{"formula": "MnCoAs2P2", "sg": "P2/m", "case": "1 + 1 superlattice", "xc": "SCAN", "calculated band gap Eg [eV]": 0.00}